Simulation summary

crystal & symmetry & case & functional & remark & overall reaction energy per atom removed [eV] \\
\hline
fluorinated anatase TiO$_{2}$(101) surface bearing 10.3 F per nm² & - & reaction Ti* + 4 F* + 3 CH4(g) → Ti vacancy + TiF(CH3)3(g) + 3 HF(g) at a top Ti atom (originally bonded to 4 O and 2 F), surface unit cell of 1.16 nm² & RPBE//r2SCAN+rVV10 & r2SCAN+rVV10 missed its lab check on which materials etch & 7.88 \\
MgF2(110) & - & reaction Mg* + 2 F* + 2 SiBr4(g) → Mg vacancy + MgBr2(g) + 2 SiFBr3(g) at a top Mg atom (originally bonded to 5 F), 1.58 nm² cell & HSE06-D3(BJ)//r2SCAN+rVV10 & r2SCAN+rVV10 missed its lab check on which materials etch & 4.40 \\
HfF$_{4}$(s) & C2/c & etch reaction HfF4(s) + 3 H2(g) → HfH3F(g) + 3 HF(g) & r2SCAN+rVV10 & - & 9.72 \\
NiCl$_{2}$ (10-14) & - & reaction Ni* + 2 Cl* + SMe2(g) → Ni vacancy + NiCl2(SMe2)(g) at a top Ni atom (originally bonded to 5 Cl), surface unit cell of 1.44 nm² & RPBE//r2SCAN+rVV10 & not checked against measurements & 0.64 \\